Computed values

| formula | symmetry | system | functional | remark | defect formation energy [eV] |
|---|---|---|---|---|---|
| trigonal ordered In₀.₂₅Ga₀.₇₅Sb | #156 | neutral missing antimony atom (VSb) (site 4 of 4), 32-atom cell, from the pure elements | HSE | doubtful: it includes the strain energy of another functional's geometry | 2.17 |
| tetragonal In₆PAs₃Sb₂ | #115 | neutral arsenic on the antimony site (AsSb), 24-atom cell, from the pure elements | HSE | doubtful: it includes the strain energy of another functional's geometry | -0.34 |
| triclinic ordered Ga₀.₆₂₅Al₀.₃₇₅P₀.₆₂₅As₀.₃₇₅ | #1 | neutral missing gallium atom (VGa) (site 2 of 5), 32-atom cell, from the pure elements | SevenNet-l3i5 (machine-learned potential) | - | 1.67 |
| orthorhombic MgBaSi | #62 | neutral missing magnesium atom (VMg), 24-atom cell, from the pure elements | WC | doubtful: it includes the strain energy of another functional's geometry | 1.81 |
| monoclinic ZrHf₂C₃ | #12 | neutral missing zirconium atom (VZr), 24-atom cell, from the pure elements | r²SCAN | - | 9.82 |
| hexagonal GaZr₄GeC₂ | #187 | neutral missing carbon atom (VC), 32-atom cell, from the pure elements | MACE-MPA-0 (machine-learned potential) | - | 2.76 |
| monoclinic FeAgS₂O₈ | #12 | neutral oxygen interstitial (Oᵢ), 36-atom cell, from the pure elements | r²SCAN | not the ground state | 2.02 |
| trigonal NbTa₄Ti₃C₄ | #156 | neutral titanium on the tantalum site (TiTa) (site 3 of 4), 48-atom cell, from the pure elements | HSE | doubtful: it includes the strain energy of another functional's geometry | -0.01 |
| LaNiRuGe2 | I-4m2 | neutral Ru-on-Ge antisite, 25-atom cell, from the pure elements | GGA-PBEsol | - | 1.98 |
| In5P2Sb3 | Cm | neutral Sb-on-In antisite (site 3 of 5), 40-atom cell, from the pure elements | HSE | doubtful: it includes the strain energy of another functional's geometry | 1.69 |
| ScPtPdZn | I-4m2 | neutral Sc vacancy, 32-atom cell, from the pure elements | r²SCAN | - | 3.15 |
| trigonal Al₆Cu₃Ni | #156 | neutral missing aluminum atom (VAl) (site 1 of 6), 30-atom cell, from the pure elements | GGA-PBEsol | - | 1.32 |